First-principles data

With r²SCAN, we obtain for LaPtAl (space group Pbcm) an interband ε2 (3 eV) of 10 and an interband ε2 (5 eV) of 8.8.